{"formula": "the reaction cyclo[CCCH(O)CHCH]* → CCHCHCH(C)O* on Ru(10-11)", "xc": "rev-vdW-DF2", "remark": "the saddle has no imaginary mode on a rigid slab; DFT didn't follow the whole path", "C-C distance in the transition state (breaking bond) [Å]": 2.00, "net Bader charge on the adsorbate in the transition state [e]": -1.22, "zero-point correction to the forward barrier [eV]": -0.08}
{"formula": "the reaction cyclo[C(CH3)(O)CHCHCHCHCH]* → CH3C(O)CHCHCHCHCH* on Mo(110)", "xc": "rev-vdW-DF2", "C-C distance in the transition state (breaking bond) [Å]": 2.02, "magnitude of the transition state's imaginary frequency (rigid slab) [cm-1]": 280, "net Bader charge on the adsorbate in the transition state [e]": -1.75, "zero-point correction to the forward barrier [eV]": -0.07}
{"formula": "the reaction cyclo[C(O)CCHCHCHCCH2CH2]* → CCHCHCHCCH2CH2CO* on Rh(211)", "xc": "rev-vdW-DF2", "C-C distance in the transition state (breaking bond) [Å]": 2.04, "magnitude of the transition state's imaginary frequency (rigid slab) [cm-1]": 549, "net Bader charge on the adsorbate in the transition state [e]": -0.92, "zero-point correction to the forward barrier [eV]": -0.07}
{"formula": "surface reaction CCO_ads → CO_ads + C_ads over W(110)", "xc": "rev-vdW-DF2", "C-C distance in the transition state (breaking bond) [Å]": 1.76, "magnitude of the transition state's imaginary frequency (rigid slab) [cm-1]": 393, "net Bader charge on the adsorbate in the transition state [e]": -1.34, "zero-point correction to the forward barrier [eV]": -0.04}
{"formula": "surface reaction CH₃C_ads → CH₃_ads + C_ads over Ir(111)", "xc": "rev-vdW-DF2", "C-C distance in the transition state (breaking bond) [Å]": 2.02, "magnitude of the transition state's imaginary frequency (rigid slab) [cm-1]": 426, "net Bader charge on the adsorbate in the transition state [e]": -0.36, "zero-point correction to the forward barrier [eV]": -0.08}
{"formula": "CH₃CH* → CH₃* + CH* on TiSi₂(021) (C49, Si-term., a < c < b)", "xc": "rev-vdW-DF2", "C-C distance in the transition state (breaking bond) [Å]": 2.05, "magnitude of the transition state's imaginary frequency (rigid slab) [cm-1]": 550, "net Bader charge on the adsorbate in the transition state [e]": -1.29, "zero-point correction to the forward barrier [eV]": -0.10}
{"formula": "splitting of surface-bound C₂H₂ into 2 surface-bound CH fragments on silicon-terminated TaSi₂(101̄2)", "xc": "rev-vdW-DF2", "C-C distance in the transition state (breaking bond) [Å]": 1.79, "magnitude of the transition state's imaginary frequency (rigid slab) [cm-1]": 404, "net Bader charge on the adsorbate in the transition state [e]": -2.14, "zero-point correction to the forward barrier [eV]": -0.10}